Crystal  Space group  Case  Functional  Remark  Result
Ni<sub>3</sub>Rh<sub>2</sub>  Immm  -  r2SCAN  -  V/N 12.1 Å³/atom
GeSi<sub>5</sub>C<sub>6</sub>  P3m1  lattice parameters set to SnSi<sub>5</sub>C<sub>6</sub> values  HSE06  -  calculated minimum vertical band gap 4.088 eV
WTaGe<sub>2</sub>Si<sub>2</sub>  C2/m  -  HSE06  -  V/N 14.7 Å³/atom
AgLiSe  Cmme  -  r2SCAN  -  ΔH<sub>f</sub> -0.77 eV atom⁻¹
W2IrNi  Pmm2  +3% uniaxial strain along [100]  HSE12s  -  N(E) within ~0.2 eV of E<sub>F</sub> 0.498 states/eV per atom; Fermi velocity averaged over the Fermi surface 5.200 10⁵ m/s; uniaxial normal stress (compression negative) 12.67 GPa
NaGeN  P6<sub>3</sub>mc  -  PET-OMat-S (machine-learned potential)  -  V/N 14.7 Å³/atom
Al<sub>3</sub>In<sub>3</sub>As<sub>2</sub>N<sub>3</sub>Sb  Cm  -  HSE06  -  calculated band-gap energy 0.00 eV
Si3Se4  Pbam  +1.6% uniaxial strain along [010]  vdW-DF3-opt1  -  energy relative to the unstrained structure 0.190 meV per atom; uniaxial normal stress (compression negative) 0.556 GPa
InAl<sub>3</sub>Cd<sub>2</sub>O<sub>8</sub>  R-3m  -  r2SCAN  -  V/N 11.2 Å³/atom
GaInMo<sub>2</sub>O<sub>6</sub>  Pm  -  optPBE-vdW  doubtful  spin polarization near E<sub>F</sub> 59.81 %
MAX-phase GaV<sub>2</sub>C  -  -  PBEsol  -  V/N 11.6 Å³/atom
CdCN<sub>2</sub>  R-3m  biaxially strained by -1.5% in the (11-20) plane  r2SCAN  without LO-TO splitting  maximum zone-center phonon frequency (no LO-TO splitting) 2088 1/cm